Q: What does ωB97X-D3(BJ) give for the product complex for the gas-phase protonolysis reaction Pt(CH3O)2F4 + CH3OH → Pt(CH3O)3F3 + HF (triplet state)?
A: The Pt–F distance (bond broken in the reaction) is 3.54 Å, the platinum-fluorine bond order from Mayer analysis for the bond that the reaction breaks is 0.04, the H–O distance (bond broken in the reaction) is 2.75 Å, the hydrogen-oxygen bond order from Mayer analysis for the bond that the reaction breaks is 0.00, the d(Pt–O) for the bond formed by the reaction is 2.01 Å and the Pt–O Mayer BO (bond made in the reaction) is 0.59.

Q: What does ωB97X-D3(BJ) give for an intermediate in the gas-phase ligand-exchange reaction PtF6 + SiCl4 → PtClF5 + SiCl3F (triplet, whose only reacting bonds are the old Pt-F and the new Si-F)?
A: The Pt–F distance (bond broken in the reaction) is 2.13 Å, the platinum-fluorine bond order from Mayer analysis for the bond that the reaction breaks is 0.23, the Si–Cl distance (bond broken in the reaction) is 3.46 Å, the silicon-chlorine bond order from Mayer analysis for the bond that the reaction breaks is 0.06, the d(Pt–Cl) for the bond formed by the reaction is 6.55 Å and the Pt–Cl Mayer BO (bond made in the reaction) is 0.00.